We ran PBEsol+U on ruthenium incorporated on the titanium sublattice (Ru_Ti) in tetragonal perovskite PbTiO3 (1-in-8 replacement) and found that its total spin moment per cell is 2 μB and its largest local spin magnetic moment μ_spin is 1.245 μB.